First-principles data

[r2SCAN+rVV10] C2H9N4O4PS (space group P-1): formation enthalpy = -0.79 eV/atom
[DFT (r2SCAN)] Pd2Pt2Au3 (space group No. 12): formation enthalpy = -0.03 eV/atom
[r2SCAN+U+rVV10] Tl3Mn2I8 (space group No. 12): formation enthalpy = -0.63 eV/atom
[r2SCAN+U] PbMgCoF6 (space group No. 163): formation enthalpy = -2.90 eV/atom
[DFT (r2SCAN)] RhAu2Zn (space group No. 123): formation enthalpy = -0.15 eV/atom
[DFT (r2SCAN)] Au2ZnSn (space group No. 11): formation enthalpy = -0.12 eV/atom
[DFT (r2SCAN)] Er2Fe2Si2C (space group No. 12): formation enthalpy = -0.64 eV/atom
[r2SCAN+rVV10] Rb3CeNp3S8 (space group No. 166): formation enthalpy = -1.96 eV/atom
[DFT (r2SCAN)] PtAuZn (space group No. 38): formation enthalpy = -0.34 eV/atom
[r2SCAN+rVV10] Ba6TlSb2I3 (space group No. 12): formation enthalpy = -1.44 eV/atom
[r2SCAN+rVV10] C2H6S2 (space group No. 14): formation enthalpy = -0.14 eV/atom
[r2SCAN+rVV10] Na2ScPaTe4 (space group No. 10): formation enthalpy = -1.22 eV/atom
[DFT (r2SCAN)] VMoNi (space group No. 129): formation enthalpy = -0.12 eV/atom
[DFT (r2SCAN)] Ba6AgAs (space group No. 163): formation enthalpy = -0.43 eV/atom
[DFT (r2SCAN)] MnFePt4Ga2 (space group No. 123): formation enthalpy = -0.58 eV/atom
[r2SCAN+U] CaIn2CrF6 (space group No. 59): formation enthalpy = -2.75 eV/atom
[DFT (r2SCAN)] Y3Co4Ge4 (space group No. 71): formation enthalpy = -0.58 eV/atom
[r2SCAN+rVV10] FrCeS2 (space group No. 194): formation enthalpy = -2.09 eV/atom
[r2SCAN+rVV10] Y4SbPSe2 (space group P2/m): formation enthalpy = -1.87 eV/atom
[r2SCAN+rVV10] Fr4TlCl5 (space group No. 79): formation enthalpy = -2.00 eV/atom
[r2SCAN+rVV10] C12H16Cu2N8 (space group Fdd2): formation enthalpy = -0.01 eV/atom
[DFT (r2SCAN)] CsMnH3 (space group P63/mmc): formation enthalpy = -0.19 eV/atom
[r2SCAN+rVV10] LaMnInSe3 (space group No. 11): formation enthalpy = -1.34 eV/atom
[DFT (r2SCAN)] Ca2Ag3Zn (space group No. 8): formation enthalpy = -0.29 eV/atom